Computed values

Compound & Symmetry & Case & Method & Remark & Electronic density of states at the Fermi energy, N(E$_{F}$) [states/(eV atom)] \\
\hline
orthorhombic platinum silicide & Pnma & oxygen atoms inserted at random interstitial positions, 12.0 defects per 100 lattice sites & r2SCAN on PBEsol geometries & the perfect host distorts too; the lattice partly rebuilt itself on relaxing; a cell changed shape, which a film might not allow; not fully relaxed & 0.23 \\